Calculations on iridium (Ir) (#225) ((001)[110] shear loading, all other σij = 0) with r2SCAN (remark: past the first instability in r2SCAN) yield a shortest Ir-Ir distance (among the unstrained crystal's neighbours, at the highest stress) of 2.62 Å and a longest Ir-Ir distance (among the unstrained crystal's neighbours, at the highest stress) of 2.95 Å.